Computed values

* Cs2MgTiSi2 in P-4m2, #115: HSE06 calculated band gap 0.5 eV